| crystal | symmetry | case | functional | calculated band gap [eV] |
|---|---|---|---|---|
| rhombohedral MgVO3 | #148 | ↑↓↑↓ spin stacking of (10-10) planes | r²SCAN-L | 0.6 |